Calculated properties

According to scalar-relativistic r²SCAN, the silicon–phosphorus neutral-atom pair in isolation (lowest state identified, spin-unrestricted SCF) has a N↑ − N↓ at 0.45 Å separation of 1, a N↑ − N↓ at 0.5 Å separation of 1, a N↑ − N↓ at 0.6 Å separation of 1, a N↑ − N↓ at 0.7 Å separation of 1, a N↑ − N↓ at 0.8 Å separation of 1 and a N↑ − N↓ at 0.9 Å separation of 1. At the hybrid DFT (HSE06) level, the point defect Hg_In in bixbyite In2O3 (lowest-energy configuration for each charge state) (remark: not checked against measurements) shows a defect relaxation volume in charge state +1 at E_F = E_VBM of 3.8 Å^3, a relaxation volume in charge state +1 with the Fermi level at the conduction band minimum of 9.7 Å^3, a (dE_f/dε_∥)_min over orientations, (001) biaxial strain, tension positive, q = +1, E_F = E_VBM of -62 meV/%, a max. slope of formation energy vs. (001) biaxial tensile strain across orientational variants of the defect, q = +1, E_F = VBM of -29 meV/%, a rate of change of the formation energy with uniaxial-stress tensile strain along [110], q = +1, Fermi energy at the valence band edge, lowest value over orientations of -80 meV/% and a max ∂E_form/∂ε for [110] uniaxial stress, tension positive, maximum taken over orientations, charge state q = +1, ε_F = VBM of 61 meV/%. According to RPBE//rev-vdW-DF2, the reaction SiCl3CH3* → CH3* + SiCl3* on Cu(111) (remark: a lower path, on which other bonds change too, may exist; only an estimate, as no saddle converged; further bonds break past the saddle; the reactant is unbound in this method, so this means little) has a forward activation barrier from the adsorbed reactant of 2.41 eV. According to G0W0@r²SCAN + r²SCAN relaxation energies, the point defect Ag_i in 4H-CSi (remark: a lower state may be missing; less sure for a partly filled d or f shell; the host's gap may be too narrow; not converged with the cell's size; not checked against measurements) has a (2+/1+) thermodynamic transition level above the valence band edge of 0.32 eV.